Simulation summary

| compound | symmetry | case | method | remark | result |
|---|---|---|---|---|---|
| Fe₅Ir₄ | No. 139 | - | MACE-MPA-0 (machine-learned potential) | - | C44 145.7 GPa; VRH Poisson's ratio 0.273; longitudinal sound velocity vl (polycrystalline) 4.764 km s⁻¹; isotropic aggregate VS 2.662 km s⁻¹; elastic Debye temperature θD 374.6 K |
| Ag₇Cu | No. 123 | (110)-oriented surface, slab thickness = 10.1 Å | r2SCAN | - | work function φ 4.18 eV |
| BaIrRh₂In₄ | No. 166 | (101̄0)-oriented surface, slab thickness = 6.5 Å | LDA | - | DOS within ~0.2 eV of EF 0.716 states/eV per atom |
| WSi₂C₃ | No. 44 | (010)-oriented surface, slab thickness = 19.1 Å | r2SCAN+SOC | doubtful: it includes the strain energy of another functional's geometry | surface energy 1.44 J m-2 |